Formula	Space group	Case	Functional	Remark	Result	experiment
triiron tetraoxide (Fe₃O₄)	Imma, No. 74	-	r2SCAN+U	-	formation enthalpy -1.65 eV/atom	Fe3O4 (magnetite, Fd-3m): formation enthalpy = -266.9 kcal/mol (291 K)
rubidium cadmium trichloride (RbCdCl₃)	Pnma, No. 62	cadmium self-interstitial	r2SCAN+rVV10 with HSE06 band edges	further charges may be stable	(2+/0) level relative to the valence band maximum 3.13 eV; (2+/0) level's depth below the conduction band minimum 1.99 eV	-
(10-1) LuO₉Ta₃ surface	P2₁/m, No. 11	Lu-terminated, with 2 O beneath, from the bulk band edges	r²SCAN	-	valence band maximum below the vacuum level 6.51 eV	-
carborundum (SiC)	P6₃mc, No. 186	sulfur diffusing interstitially, 4H, charge state +2, unpaired electrons: 2	HSE06	The search reached its limit of time before it had tried every likely hop, so a lower path is likelier than usual; In r2SCAN, with 0 unpaired electrons, a form that isn't compact lies up to 1.0 eV below the one that the barrier counts from; In r2SCAN, in the spin of this record, a form with the displaced host atom further from the guest, or the host further rearranged, lies up to 0.4 eV below the lowest compact form; If the spin changes on the way, to 0 unpaired electrons, the barrier in r2SCAN could be as low as 2.37 eV; If the spin changes on the way, to 0 unpaired electrons, the barrier in HSE06 could be as low as 2.30 eV	2D migration barrier in the (0 0 1) plane 2.81 eV	-